First-principles data

Q: What does optB88-vdW give for GaO6Sc3 (R3) (at the lattice parameters of In3GaO6)?
A: The calculated energy band gap is 4.0 eV.